Simulation summary

| Formula | Space group | Theory | Remark | Result |
|---|---|---|---|---|
| triclinic CaBi6V4O20 | P-1 | r²SCAN | has imaginary modes | largest imaginary phonon frequency -20 1/cm; upper limit of the phonon spectrum 918 1/cm; highest long-wavelength LO phonon frequency ωLO 918 1/cm |
| YMnCrO6 | P-31c | r²SCAN+U | has imaginary modes | largest imaginary phonon frequency -200 1/cm; upper limit of the phonon spectrum 743 1/cm |
| trigonal anhydrous thallium alum (TlAl(SO4)2) | P-3m1 | r²SCAN | has imaginary modes | largest imaginary phonon frequency -140 1/cm; upper limit of the phonon spectrum 1307 1/cm |
| monoclinic Ba3AgTa2O9 | C2/m | r²SCAN | has imaginary modes | largest imaginary phonon frequency -77 1/cm; upper limit of the phonon spectrum 831 1/cm; highest long-wavelength LO phonon frequency ωLO 829 1/cm |